Simulation summary

Crystal  Symmetry  System  Method  ΔE$_{sub}$ [eV]
Zr3FeSi3  C2/m  Ga substituting for Si (next to 3 Fe), 1 in 18  PET-OMat-S (machine-learned potential)  1.21